Computed values

With ωB97M-V//r2SCAN+rVV10, we obtain for the etch step (*O)3Si(OH) + HF(g) + H2O(g) → (*O)3SiF + H2O(g) + H2O(g) (HF replacing OH, with H2O as the proton's relay) on amorphous SiO<sub>2</sub> with an OH coverage of 4.1 nm⁻² (reactant-state bonds at one Si centre: r(Si–O) = 1.60/1.63/1.64/1.64 Å, cell area = 1.45 nm²) (remark: r2SCAN+rVV10 missed its lab check on barriers; one patch of a glass that a learned potential made; one site of one small amorphous model; the surface is metastable, as it has a lower form) an energy barrier from the adsorbed state of 0.76 eV, an energy of the TS referenced to the separated reactants of -0.47 eV, a reverse barrier height referenced to the adsorbed products of 0.75 eV and a maximum energy climb along the path through desorption, from any state to a later one of 0.90 eV.
Calculations on the band of the O-H stretch of OH bonded to two Sr (4 modes per cell) on hydroxylated tetragonal SrTiO3(001), SrO-ended, with 3.3 OH that bridge two Sr and 3.3 lattice OH per nm² (1.2 nm² surface cell) with rev-vdW-DF2 (remark: the real surface's full reconstruction is left out) yield a bond length averaged over the stretching bonds of 0.969 Å.
Calculations on Rh(acac)3 adsorbed on Si-terminated MnP-type RhSi(011) (axes b < a < c) precovered with 2.5 N(CH3)2 per nm² (1.58 nm² cell, acac: acetylacetonate) with rev-vdW-DF2 yield a net adsorbate charge (Bader partitioning of the electron density) of -0.07 e, an adsorbate-induced work function change of -0.20 eV and a highest unscaled harmonic adsorbate frequency ω<sub>max</sub> of 3107 cm-1.
With LAK on r2SCAN geometries, we obtain for an In atom (bonded to 6 O; 3.43 Å from the defect) at an O vacancy holding one H (charge +1; as H on metal; the missing O was bonded to 3 In and 1 Zn; nearest metals Zn at 1.8 Å, In at 2.1 Å, In at 2.3 Å, In at 2.6 Å and In at 3.4 Å) in amorphous InZnO_x (In/Zn = 2/1) (remark: such values missed their lab check, which had only other elements; a learned potential made the glass) a quadrupole coupling constant C_Q of ¹¹⁵In of -98 MHz.
Calculations on electron-impact ion-pair formation from gas-phase C<sub>2</sub>F<sub>5</sub>Br giving CF<sub>2</sub>BrCF<sub>2</sub>⁺ and F⁻ (parent molecule: bromopentafluoroethane) with CCSD(T)//ωB97X-D3(BJ) (remark: not checked against measurements) yield a 0 K thermochemical limit for the reaction of 10.75 eV.
Calculations on an O atom (bonded to 2 Ga; to 1 In and 2 Ga without the defect; 3.45 Å from the defect) at an O vacancy (charge +2; the missing O was bonded to 1 In and 2 Zn; nearest metals Zn at 2.6 Å, Zn at 2.7 Å, In at 3.1 Å, Zn at 3.5 Å and Ga at 3.6 Å) in melt-quenched amorphous InGaZnO<sub>4</sub> (quench rate 270 K/ps) with DFT (r2SCAN) (remark: such values missed their lab check; a learned potential made the glass; includes a lasting rearrangement of the glass) yield a NQCC C_Q for ¹⁷O of 4.21 MHz and a η (EFG) of 0.63.
Calculations on Zn and Ti co-doped wurtzite AlN (16.7% and 16.7% of cation sites, respectively) ((0001)-oriented film at 0% biaxial strain, single Al<sub>32</sub>Zn<sub>8</sub>Ti<sub>8</sub>N<sub>48</sub> special quasirandom structure) with DFT (r2SCAN) (remark: not checked against measurements) yield a κ<sub>⊥</sub> (static, perpendicular to c, fixed strain) of 9.94 and a c-axis static dielectric constant, strain-clamped of 12.35.
Calculations on a surface Co atom (bonded to H and 9 Co, and to Ge of the adsorbate; 0.1 Å above the adsorbate-free surface's top heavy atom; one of 3 alike) beside reacted GeH4 (split into GeH (on Co) and 3 × H (on Co)) on bare Co(0001) surface (coverage 1.19 × 10¹⁴ cm⁻²) with PBEsol ΔSCF on r2SCAN+rVV10 geometries (remark: its lab check passed, but had no case like this; its calibration, in a metal, may not carry over; other products may be lower; about the mean of a spin-split line) yield a Co 2p3/2 core-level binding energy relative to E<sub>F</sub> (calibrated against one experimental peak) of 778.23 eV.
Calculations on C<sub>2</sub>H<sub>2</sub>/Ir(111), clean surface (intact molecule, surface coverage 0.98 nm^-2) with RPBE yield a shortest bond length between an C atom of the adsorbate and an Ir atom of the surface of 2.04 Å.
Calculations on a substitutional Sb impurity at the N site in β-Si<sub>3</sub>N<sub>4</sub> (charge +1, spin 1/2, on the N site with 3 Si at a mean 1.74 Å, about Cs symmetry, nucleus: Si with 4 N at 1.68 to 1.96 Å, 2.61 Å from the atom with the most spin) with hybrid DFT (HSE06) (remark: this charge is never the stable one; the isotropic part lacks core polarization) yield a ²⁹Si a<sub>iso</sub> of -3.97 MHz and an A<sub>dip</sub>(²⁹Si) (A∥ = A<sub>iso</sub> + 2A_dip) of -12.1 MHz.
With LC-ωPBE-D3(BJ)/SMD//B3LYP-D4 with no outer waters, we obtain for the aqueous conversion of [Mg(C2H4O7P2)(H2O)4]²⁻ (octahedral, singlet, ligand bound by 2 phosphoryl O, protonated at alcohol O) to [Mg(C2H5O7P2)(OH)(H2O)]²⁻ (tetrahedral, singlet, ligand bound by 2 phosphoryl O, protonated at alcohol O and phosphoryl O) (balanced by liquid water; ligand, in any protonation state: 1-hydroxyethane-1,1-diphosphonate) (remark: not checked against measurements) a standard-state Gibbs free energy change (25 °C) of 18.5 kJ/mol.
Calculations on a C atom (in C9H9O3Ru; bonded to 2 H and C, and to Ru of the surface) of the adsorbed product of the step Ru(dmbd)(CO)3 → C9H9O3Ru* + H* (Ru(dmbd)(CO)3 dissociates at a C-H bond of one of the diene's methyls; dmbd = 2,3-dimethylbutadiene) on Ru(0001) with one hcp-bound O atom per four top-layer Ru atoms (2×2 periodicity) (coverage 0.99 × 10¹⁴ cm⁻²) with PBEsol ΔSCF on r2SCAN+rVV10 geometries (remark: not checked against measurements; the product may have lower forms) yield a core-level C 1s binding-energy shift (relative to C bonded to 2 H, C and Ru in gaseous Ru(dmbd)(CO)3, after adding the adsorbate-free surface's work function) of -1.39 eV.